At the RPBE//rev-vdW-DF2 level, H2 adsorbed on Mo(321) precovered with 16.2 Si per nm² (1.11 nm² cell) (remark: the same calculation in rev-vdW-DF2 missed its lab check on clean surfaces) shows an adsorption energy (negative values indicate binding) of 0.04 eV.